* CuC2N3 (Pnma, No. 62), external pressure of 8 GPa: DFT-r2SCAN V/N 10.5 Å3/atom